First-principles data

| compound | system | functional | mean length of its Ru-Ru bonds to the surface before the kick [Å] | ⟨d(O-Ru)⟩ to the surface before the kick [Å] | intra-group Ru-O bond length in the unkicked structure [Å] | initial net Bader charge of the group [e] | atoms-in-molecules (AIM) charge on the kicked Ru before the impulse [e] | average Bader charge on the bonded Ru neighbours prior to recoil [e] |
|---|---|---|---|---|---|---|---|---|
| O-modified Ru(0001) (1.3 O nm⁻² added to the bare surface) | recoil ejection of RuO from the surface, kick along the outward normal to the group RuO as a whole with ligands that it shared with its neighbours, which has 9 Ru-Ru and 2 O-Ru bonds to the surface and whose Ru lies 1.09 Å below the highest atom, 0.76 nm² cell at 0 K | r²SCAN | 2.71 | 1.99 | 2.00 | -0.65 | 0.21 | 0.05 |